Simulation summary

| crystal | symmetry | case | method | computed band gap [eV] | experimental value |
|---|---|---|---|---|---|
| FeB-type HfSi(010) | - | 3.8 Å thick film | DFT (PBE) | 0.0 | - |
| wurtzite HgSe(11-20) | P63mc | 6.5 Å thick film | HSE06 hybrid DFT | 1.8 | bulk HgSe (F-43m): band gap = 0.0 eV (zero-gap material) |
| Mo2ReS3Se3 | Cm | sheet, 1 layer | PBE+D3(BJ) | 0.0 | - |
| Al2SeS | R3m | sheet, 3 layers | HSE03 | 2.1 | - |